First-principles data

Si-O bond breaking by HF2⁻(aq) in SiO2 modeled as a SiF3-OSi(OH)3 cluster, 1 further explicit water, etchant at 1 mol/L, associative path
functional: PBE0-D3(BJ)/SMD//B3LYP-D4
remark: this method missed its lab check; the change with temperature is unreliable; with so few waters the barrier may be far off
log10 of the Eyring rate per bond in s⁻¹ (80 °C, 1 mol/L of etchant): 6.2

Si-O bond cleavage of cluster Si(C6H5)(OH)2-OSiH3 (modelling a low-k film or a silane monolayer) by aqueous H3PO4, 1 M etchant, 3 more waters treated explicitly, associative channel
functional: r2SCAN-D4/SMD//B3LYP-D4
remark: this method missed its lab check; the change with temperature is unreliable
log10 of the Eyring rate per bond in s⁻¹ (80 °C, 1 mol/L of etchant): 1.4
log10 of the Eyring rate per bond in s⁻¹ (160 °C, 1 mol/L of etchant): 1.7